Compound, Symmetry, Functional, Result
Cu4Ag, "Pmmn, No. 59", DFT (r2SCAN), mean Bader charge on copper atoms 0.02 e; mean Bader charge on silver atoms -0.06 e
MgAlCrO4, Imma, r²SCAN+U, mean Bader charge on magnesium atoms 1.75 e; mean Bader charge on aluminum atoms 2.58 e; mean Bader charge on chromium atoms 1.85 e; mean Bader charge on oxygen atoms -1.54 e
CuHfTiS4, "Imma, No. 74", DFT (r2SCAN), mean Bader charge on copper atoms 0.61 e; mean Bader charge on hafnium atoms 2.19 e; mean Bader charge on titanium atoms 1.74 e; mean Bader charge on sulfur atoms -1.14 e
FrY2F7, "Cmmm, No. 65", DFT (r2SCAN), mean Bader charge on francium atoms 0.95 e; mean Bader charge on yttrium atoms 2.41 e; mean Bader charge on fluorine atoms -0.82 e
Pd2PtBi4, R-3m, DFT (r2SCAN), mean Bader charge on palladium atoms -0.44 e; mean Bader charge on platinum atoms -0.79 e; mean Bader charge on bismuth atoms 0.42 e
Tl3Ce2NpS6, "C2/m, No. 12", r²SCAN+rVV10, mean Bader charge on thallium atoms 0.59 e; mean Bader charge on cerium atoms 1.85 e; mean Bader charge on neptunium atoms 1.89 e; mean Bader charge on sulfur atoms -1.23 e
BaMnSe3, "P21/m, No. 11", r²SCAN+rVV10, mean Bader charge on barium atoms 1.48 e; mean Bader charge on manganese atoms 1.05 e; mean Bader charge on selenium atoms -0.84 e
LaRh2Zn2B, "P4/mmm, No. 123", DFT (r2SCAN), mean Bader charge on lanthanum atoms 1.53 e; mean Bader charge on rhodium atoms -0.58 e; mean Bader charge on zinc atoms -0.09 e; mean Bader charge on boron atoms -0.20 e
Y2NbPt3Si4, "P-4m2, No. 115", DFT (r2SCAN), mean Bader charge on yttrium atoms 1.79 e; mean Bader charge on niobium atoms 0.93 e; mean Bader charge on platinum atoms -2.11 e; mean Bader charge on silicon atoms 0.46 e
Ag4Mg2F9, C2/c, DFT (r2SCAN), mean Bader charge on silver atoms 0.91 e; mean Bader charge on magnesium atoms 1.79 e; mean Bader charge on fluorine atoms -0.80 e
Nb2Co3Ir, P63/mmc, DFT (r2SCAN), mean Bader charge on niobium atoms 1.11 e; mean Bader charge on cobalt atoms -0.24 e; mean Bader charge on iridium atoms -1.49 e
Ca6Cr2N6H, "R-3, No. 148", DFT (r2SCAN), mean Bader charge on calcium atoms 1.45 e; mean Bader charge on chromium atoms 1.21 e; mean Bader charge on nitrogen atoms -1.72 e; mean Bader charge on hydrogen atoms -0.80 e